First-principles data

crystal & system & theory & remark & acid dissociation constant (pKa) at 25 °C \\
\hline
reaction [Fe(C$_3$H$_2$O$_4$)(H$_2$O)$_4$]⁺(aq) ⇌ [Fe(C$_3$H$_2$O$_4$)(OH)(H$_2$O)$_3$](aq) + H⁺(aq) & ligand, in any protonation state: malonate & ωB97M-V/C-PCM//B3LYP-D4 with no outer waters and a literature proton hydration energy & the same calculation in ωB97M-V/SMD missed its lab check & -2.7 \\
aqueous-phase deprotonation [Al(H$_2$O)$_6$]³⁺ → [Al(OH)(H$_2$O)$_5$]²⁺ + H⁺ & - & ωB97M-V/C-PCM//B3LYP-D4 with no outer waters and a literature proton hydration energy & the same calculation in ωB97M-V/SMD missed its lab check & -8.6 \\